- Z-phase TaCrN in P4/nmm: TPSS N(E) within ~0.2 eV of EF 0.363 states/eV per atom